First-principles data

compound & symmetry & case & theory & frequency at 50% cumulative lattice thermal conductivity [cm⁻¹] & frequency at 90% cumulative lattice thermal conductivity [cm⁻¹] \\
\hline
Ho3GaS6 & Cmc21 & at 300 K & r2SCAN & 38 & 86 \\
LuMnO₃ (lutetium manganese oxide) & Pnma, no. 62 & for T = 600 K & r2SCAN+U & 68 & 447 \\
La₂GaN₃ (lanthanum gallium nitride) & C2/c, no. 15 & for T = 600 K & r2SCAN & 49 & 259 \\
GaSiO3 & P-31m & at 600 K & r2SCAN & 77 & 205 \\
MnF₂ (manganese fluoride) & Pa3̄, no. 205 & for T = 300 K & r2SCAN+U & 84 & 200 \\
BaSr₅S₆ (barium strontium sulfide) & C2/m, no. 12 & for T = 600 K & r2SCAN+rVV10 & 47 & 128 \\
In3AlN4 & Cm & at 300 K & r2SCAN & 75 & 140 \\
MgZrPd2Sb2 & I-42d & at 300 K & r2SCAN & 47 & 102 \\